First-principles data

orthorhombic KPdF4 (space group Cmcm) by r2SCAN => magnetic moment per atom 0.00 μB/atom